tungsten vanadium silicide (WVSi₂) (space group P4mm) / PBEsol / stiffness matrix element C13: 161.1 GPa / stiffness matrix element C33: 423.9 GPa / stiffness matrix element C44: 147.8 GPa / direction-averaged Drude plasma frequency: 3.790 eV / intraband plasma energy for polarisation parallel to the basal plane: 4.394 eV / bare c-axis plasma frequency ω_p,c: 2.115 eV
magnesium hydride (space group Pnma) / r2SCAN / compression modulus: 65 GPa [experiment: MgH2 (TiO2 type, P42/mnm): bulk modulus 45 GPa]
ordered Rb₂Se₀.₅Te₀.₅ (space group R3̄m) / vdW-DF3-opt1 / computed energy band gap: 1.68 eV
Ir2Ni (space group P-3m1), +1% uniaxial strain along [11-20] / r²SCAN+rVV10 / net magnetization: 0.18 Bohr magnetons per atom